Calculated properties

Crystal & Space group & Case & Method & γ$_{surf}$ [J m⁻²] \\
\hline
Pb$_3$SSe$_2$(100) slab & P2$_1$/m & slab thickness = 14.8 Å & vdW-DF-C09 & 0.7 \\
KAsF$_6$(001) slab & C2/m & slab thickness = 8.4 Å & SevenNet-0 (machine-learned potential) & 0.0 \\